Calculated properties

r2SCAN run on an O vacancy near the interface of amorphous Al2O3 on β-Ga2O3(-201), 4.4 Å into the amorphous Al2O3 from interface 2, at a site bonded to 3 Al (remark: one site in one model; one charge is only metastable; the same calculation in HSE06 missed its lab check) finished: E(+1/0) − EV(β-Ga₂O₃) = 3.76 eV